First-principles data

- perovskite TiYO3: r²SCAN+D4 site-resolved spin magnetic moment of Ti 0.65 μB [lab value: ordered moment = 0.77 μB (powder, for Ti, low temperature, neutron diffraction)]